First-principles data

crystal, symmetry, system, theory, energy difference ΔE with respect to the unstrained lattice [meV atom⁻¹], average in-plane stress (σxx + σyy)/2 (tensile > 0) [GPa]
chrome carbide (Cr3C2), Cmcm, under biaxial strain of +1% in the (001) plane, PET-MAD-S 1.6 (machine-learned potential), 2.708, 4.802